First-principles data

| Formula | Space group | Case | Theory | Result |
|---|---|---|---|---|
| Zn5S2Se2Te | Imm2 | - | HSE03 | calculated direct band gap 1.984 eV |
| CuV2O6 | P-1 | (100) surface, 3.5 Å film | DFT-PBEsol | EA 6.0 eV |